r²SCAN+rVV10 run on the 180° domain wall on (010) in polar orthorhombic (Pca21) Hf0.875Zr0.125O2, with the tetragonal pattern kept and the polar layers in register, one random arrangement of 216 sites finished: mean bond length of Hf (inside a domain) = 2.144 Å, mean bond length of Zr (inside a domain) = 2.157 Å, mean bond length of Hf (at the wall) = 2.160 Å, mean bond length of Zr (at the wall) = 2.176 Å
r²SCAN+rVV10 run on 180-degree domain wall lying in (010) in ferroelectric Pca21 HfO2, with the tetragonal pattern reversed and the polar layers in register, which is locally Pbca, at -2% biaxial strain across the polar axis finished: mean bond length of Hf (inside a domain) = 2.125 Å, mean bond length of Hf (at the wall) = 2.124 Å, mean bond length of Hf (at the moving wall's transition state) = 2.161 Å
r²SCAN+rVV10 run on a (001) superlattice of anatase TiO2 and HfO2, 2 and 2 cation planes in turn, stress-free, space group P21/m (remark: not checked against measurements) finished: mean bond length of Hf = 2.058 Å, shortest bond of Hf = 2.019 Å, effective coordination number of Hf = 5.9, largest displacement of Hf from its ideal site = 0.14 Å, mean bond length of Ti = 1.950 Å, shortest bond of Ti = 1.846 Å
r²SCAN+rVV10 run on the 180° domain wall on (010) in polar orthorhombic (Pca21) Hf0.5Zr0.5O2, with the tetragonal pattern kept and the polar layers shifted by half a cell, cations ordered in planes that alternate along c, at -3% biaxial strain across the polar axis finished: mean bond length of Hf (inside a domain) = 2.118 Å, mean bond length of Zr (inside a domain) = 2.134 Å, mean bond length of Hf (at the wall) = 2.151 Å, mean bond length of Zr (at the wall) = 2.167 Å, mean bond length of Hf (at the moving wall's transition state) = 2.180 Å, mean bond length of Zr (at the moving wall's transition state) = 2.207 Å
r²SCAN+rVV10 run on 180-degree domain wall lying in (010) in ferroelectric Pca21 Hf0.75Zr0.25O2, with the tetragonal pattern kept and the polar layers shifted by half a cell, cations ordered with one Zr in each 12-atom cell finished: mean bond length of Hf (inside a domain) = 2.144 Å, mean bond length of Zr (inside a domain) = 2.159 Å, mean bond length of Hf (at the wall) = 2.169 Å, mean bond length of Zr (at the wall) = 2.232 Å, mean bond length of Zr (at the moving wall's transition state) = 2.162 Å, mean bond length of Hf (at the moving wall's transition state) = 2.119 Å
r²SCAN+rVV10 run on 180-degree domain wall lying in (010) in ferroelectric Pca21 Hf0.964La0.018Ta0.018O2, with the tetragonal pattern reversed and the polar layers in register, which is locally Pbca, one random arrangement of 168 sites finished: mean bond length of Hf (inside a domain) = 2.146 Å, mean bond length of La (inside a domain) = 2.382 Å, mean bond length of Ta (inside a domain) = 2.069 Å, mean bond length of Hf (at the wall) = 2.145 Å
r²SCAN+rVV10 run on brookite cell of 8 TiO2 units with hafnium on 5 of its titanium sites, one quasi-random cell, stress-free, space group P1 (remark: not checked against measurements; the brookite cell's phonons weren't tested) finished: mean bond length of Hf = 2.070 Å, effective coordination number of Hf = 5.9, mean bond length of Ti = 1.962 Å, effective coordination number of Ti = 5.8